In2Al5P3As4 in R3m, #160, at a pressure of 3 GPa by EV93 -> mean electron effective mass 0.37 m_e
CsCuSe in P6_3/mmc, #194 by PBEsol -> mean electron effective mass 0.08 m_e
K2Li2HfTe4 in C2/m, #12 by MGGAC (remark: doubtful) -> mean electron effective mass 0.44 m_e
C28H12F4N4O2S2 in P-1, #2, at a pressure of 1 GPa by r2SCAN+D3(BJ) (remark: doubtful: two programs disagree under rVV10) -> mean electron effective mass 1.57 m_e
IBr3 in P-1, at 1 GPa by rev-vdW-DF2 (remark: doubtful) -> mean electron effective mass 0.28 m_e
C7H6N2 in P2_1, #4, at a pressure of 2 GPa by HSE06+D3 -> mean electron effective mass 2.48 m_e
ScCsSe2O8 in P-3m1, #164 by PBEsol -> mean electron effective mass 0.63 m_e
NaLiZnO2 in P3m1, #156, -3.6% strain along [0001], no Poisson relaxation by r2SCAN -> mean electron effective mass 0.32 m_e
beta-Y2NCl3 in C2/m by PBEsol -> mean electron effective mass 1.40 m_e
C4H10 in P2_1/c, #14, at a pressure of 2 GPa by SCC-DFTB+LJ (tight binding) (remark: doubtful) -> mean electron effective mass 1.06 m_e
C6H2F4O2 in P21/c, +3% biaxial strain in the (010) plane by MS1 -> mean electron effective mass 0.62 m_e
thortveitite (scandium pyrosilicate), at a pressure of 2.5 GPa by PBEsol -> mean electron effective mass 1.88 m_e
zircon-type lanthanum orthovanadate by TPSS -> mean electron effective mass 1.24 m_e
ordered K2CuAs0.5Sb0.5 in Amm2, #38, uniaxial [100] strain of -1% by r2SCAN -> mean electron effective mass 0.39 m_e
BaMg2Si2O7 in C2/c, #15, uniaxial [100] strain of +2% by r2SCAN+D3(BJ)-ATM+SOC -> mean electron effective mass 0.43 m_e
Ca2TeF2 in P-3m1, -0.5% biaxial strain in the (11-20) plane by LDA -> mean electron effective mass 0.53 m_e
C6H4ClNO in P2_1, #4, at a pressure of 0.5 GPa by mTASK -> mean electron effective mass 5.49 m_e
SiHBr3 in P63 by LDA -> mean electron effective mass 0.82 m_e
LiCdBN2 in I-4m2 by HSEsol -> mean electron effective mass 0.47 m_e
Mn3Mg3Se2Te4 in Cm, #8 by PBEsol -> mean electron effective mass 2.60 m_e
Cd5OTe4 in I-4m2, #119, at a pressure of 0.5 GPa by AK13 -> mean electron effective mass 0.15 m_e
Sr2AuBiO6 in C2/m, #12 by SCAN -> mean electron effective mass 0.67 m_e
Ba2SnI6 in R-3m, on the lattice of Sr2SnI6 by r2SCAN -> mean electron effective mass 0.43 m_e
Ag2CdSiSSe3 in Cm by WC -> mean electron effective mass 0.09 m_e
zinc metasilicate (ZnSiO3) in Pnma, #62 by WC -> mean electron effective mass 0.33 m_e
BaScAgSe3 in P2_1/m, #11 by PBEsol -> mean electron effective mass 0.49 m_e
Al2SnTe in I-42d, on the lattice of Al2SnSe by LAK -> mean electron effective mass 0.31 m_e
Ga2InB3N6 in P-62m by SOGGA (remark: doubtful: the result may owe much to the strain of another method's geometry) -> mean electron effective mass 0.45 m_e
NaScTe2 in R-3m, #166 by PBEsol+U -> mean electron effective mass 0.56 m_e
GaAlSTeSe in P1, #1 by PBEsol -> mean electron effective mass 0.26 m_e
Pb3S2Te in C2/m, #12, C2/m atomic arrangement by AM05 (remark: doubtful) -> mean electron effective mass 0.15 m_e
stannous oxide (SnO) in Pmn2_1, #31 by HSE06+D3(BJ) (remark: doubtful: the differences between the cells may be largely numerical noise or rounding) -> mean electron effective mass 0.34 m_e